We ran DFT-r2SCAN on NiCoAs4 (P2/m) and found that its mean Bader charge on cobalt atoms is 0.13 e, its mean Bader charge on nickel atoms is 0.09 e and its mean Bader charge on arsenic atoms is -0.06 e. When AlAuLa2Te5 (Cmc21) is calculated with r2SCAN+rVV10, the mean Bader charge on lanthanum atoms is 1.73 e, the mean Bader charge on gold atoms is -0.47 e, the mean Bader charge on aluminum atoms is 1.94 e and the mean Bader charge on tellurium atoms is -0.99 e. We ran DFT-r2SCAN on MnRhCuGa (F-43m) and found that its mean Bader charge on manganese atoms is 0.78 e, its mean Bader charge on rhodium atoms is -0.98 e, its mean Bader charge on copper atoms is -0.13 e and its mean Bader charge on gallium atoms is 0.33 e. When ZnCu4Pt3 (Immm) is calculated with DFT-r2SCAN, the mean Bader charge on platinum atoms is -0.58 e, the mean Bader charge on copper atoms is 0.26 e and the mean Bader charge on zinc atoms is 0.69 e. We ran DFT-r2SCAN on Cs2Mg(H2P2O7)2·2H2O (P-1) and found that its mean Bader charge on cesium atoms is 0.92 e, its mean Bader charge on magnesium atoms is 1.79 e, its mean Bader charge on hydrogen atoms is 0.66 e, its mean Bader charge on phosphorus atoms is 3.87 e and its mean Bader charge on oxygen atoms is -1.52 e. When BaCu2CdF8 (I422) is calculated with r2SCAN+U, the mean Bader charge on barium atoms is 1.74 e, the mean Bader charge on copper atoms is 1.40 e, the mean Bader charge on cadmium atoms is 1.56 e and the mean Bader charge on fluorine atoms is -0.76 e. We ran DFT-r2SCAN on Nb2Nd4Na2K2O13 (C2/c) and found that its mean Bader charge on potassium atoms is 0.85 e, its mean Bader charge on sodium atoms is 0.87 e, its mean Bader charge on neodymium atoms is 2.20 e, its mean Bader charge on niobium atoms is 2.70 e and its mean Bader charge on oxygen atoms is -1.36 e. When C6H14Mo2N2O8S4Zn (P21) is calculated with r2SCAN+rVV10, the mean Bader charge on nitrogen atoms is -1.15 e, the mean Bader charge on hydrogen atoms is 0.35 e, the mean Bader charge on zinc atoms is 1.17 e, the mean Bader charge on molybdenum atoms is 1.99 e, the mean Bader charge on carbon atoms is 0.65 e and the mean Bader charge on oxygen atoms is -1.16 e. When AgRh5Y2B2 (P4/mbm) is calculated with DFT-r2SCAN, the mean Bader charge on yttrium atoms is 1.71 e, the mean Bader charge on rhodium atoms is -0.58 e, the mean Bader charge on silver atoms is -0.20 e and the mean Bader charge on boron atoms is -0.14 e. When InAlF4 (I4/mcm) is calculated with DFT-r2SCAN, the mean Bader charge on indium atoms is 0.94 e, the mean Bader charge on aluminum atoms is 2.65 e and the mean Bader charge on fluorine atoms is -0.90 e. When La4Ni3Ge12 (Pmm2) is calculated with DFT-r2SCAN, the mean Bader charge on lanthanum atoms is 1.47 e, the mean Bader charge on nickel atoms is -0.44 e and the mean Bader charge on germanium atoms is -0.38 e. We ran DFT-r2SCAN on Y6GeC2Se3 (C2/m) and found that its mean Bader charge on yttrium atoms is 1.82 e, its mean Bader charge on germanium atoms is -1.98 e, its mean Bader charge on carbon atoms is -2.31 e and its mean Bader charge on selenium atoms is -1.44 e. We ran DFT-r2SCAN on Y3GeS6 (Cmc21) and found that its mean Bader charge on yttrium atoms is 2.04 e, its mean Bader charge on germanium atoms is 1.10 e and its mean Bader charge on sulfur atoms is -1.20 e. When SnLiCsS2 (C2/m) is calculated with r2SCAN+rVV10, the mean Bader charge on cesium atoms is 0.80 e, the mean Bader charge on lithium atoms is 0.87 e, the mean Bader charge on tin atoms is 0.86 e and the mean Bader charge on sulfur atoms is -1.27 e. When GaNbGe (Cmcm) is calculated with DFT-r2SCAN, the mean Bader charge on niobium atoms is 0.88 e, the mean Bader charge on gallium atoms is -0.22 e and the mean Bader charge on germanium atoms is -0.66 e. We ran r2SCAN+rVV10 on TlK2SbCl6 (R3) and found that its mean Bader charge on potassium atoms is 0.87 e, its mean Bader charge on thallium atoms is 0.75 e, its mean Bader charge on antimony atoms is 1.70 e and its mean Bader charge on chlorine atoms is -0.70 e. We ran r2SCAN+U on VTi2O6 (P42/mnm) and found that its mean Bader charge on titanium atoms is 2.42 e, its mean Bader charge on vanadium atoms is 2.26 e and its mean Bader charge on oxygen atoms is -1.18 e. We ran DFT-r2SCAN on Ni17Pu2 (P63/mmc) and found that its mean Bader charge on plutonium atoms is 1.40 e and its mean Bader charge on nickel atoms is -0.16 e. When Al2AsS4 (P4/nnc) is calculated with DFT-r2SCAN, the mean Bader charge on aluminum atoms is 2.34 e, the mean Bader charge on arsenic atoms is 0.69 e and the mean Bader charge on sulfur atoms is -1.34 e. We ran DFT-r2SCAN on In3ZnRh4 (P4/mmm) and found that its mean Bader charge on rhodium atoms is -0.64 e, its mean Bader charge on zinc atoms is 0.45 e and its mean Bader charge on indium atoms is 0.70 e. We ran DFT-r2SCAN on Zn2TiO4 (P4322) and found that its mean Bader charge on zinc atoms is 1.36 e, its mean Bader charge on titanium atoms is 2.34 e and its mean Bader charge on oxygen atoms is -1.27 e. We ran DFT-r2SCAN on Ga7PdBa2 (P-4m2) and found that its mean Bader charge on barium atoms is 1.22 e, its mean Bader charge on palladium atoms is -0.74 e and its mean Bader charge on gallium atoms is -0.24 e. When VFeF6 (R-3) is calculated with r2SCAN+U, the mean Bader charge on iron atoms is 2.16 e, the mean Bader charge on vanadium atoms is 2.19 e and the mean Bader charge on fluorine atoms is -0.72 e. When GaZnMg (Amm2) is calculated with DFT-r2SCAN, the mean Bader charge on magnesium atoms is 1.57 e, the mean Bader charge on zinc atoms is -0.32 e and the mean Bader charge on gallium atoms is -1.25 e.